Simulation summary

hexagonal InN (indium nitride) [#186], Holt-type inversion domain boundary on (10-10), translation state displaced in-plane from the ideal structure, recurring with a period of 31 Å; HSE06 on r2SCAN geometries (remark: not checked against measurements; the cell has little or no gap; a shift away from the gap comes only from the repetition); calculated narrowing of the energy gap Eg 0.676 eV; valence band maximum relative to that of the perfect crystal 0.826 eV; conduction band minimum relative to that of the pristine bulk 0.150 eV
dissociative electron capture by gaseous Ta(O)H to give TaH + O⁻; r2SCAN-D4//ωB97X-D3(BJ) (remark: not checked against measurements; includes a large, rough spin-orbit shift; a ground state's spin is unsure); thermochemical threshold Eth(0 K) 6.80 eV
gas-phase dissociative electron attachment e⁻ + RhCp(C2H4)2 → Rh(C2H4)2⁻ + Cp; r2SCAN-D4//ωB97X-D3(BJ) (remark: not checked against measurements); thermochemical threshold Eth(0 K) 2.29 eV
gas-phase reaction SiF3(OPh) → SiF3 + OPh; r2SCAN-D4//PBE0-D3(BJ) (remark: not checked against measurements); enthalpy of bond dissociation at 298 K 415.6 kJ/mol